| Crystal | Space group | Theory | Energy relative to the R3c ordering [meV atom⁻¹] |
|---|---|---|---|
| ZnPbO3 | R-3, No. 148 | DFT (PBEsol) | 25.62 |